coherent Ti film on TiN(111) whose next N plane is entirely O, 3 monolayers by r2SCAN+rVV10 (remark: an idealized termination) => work function 4.11 eV, shortest distance from the first layer to substrate O 2.16 Å, magnitude of the top layer's Hirshfeld spin moment per atom 1.26 μB, top layer's d-band centre relative to the Fermi level 1.17 eV
amorphous Si3N4 with surface densities of 4.3 NH2 and 4.3 NH per nm², tetraisopropoxohafnium adsorbed on a full inhibitor layer of acetylacetone (enol) (bound by Hacac + NH2* → C5H7O2* + NH3; 3.4 per nm²), 1.16 nm² cell, gas at 10 Pa by transition-state theory on HSE06-D3(BJ)//r2SCAN+rVV10 (remark: not checked against measurements; crowded by its periodic images; one patch of a glass that a learned potential made; the slab has a lower form; with estimated vibrations) => log10 of the equilibrium fractional coverage by the intact molecule, ignoring reactions (250 °C) -6.7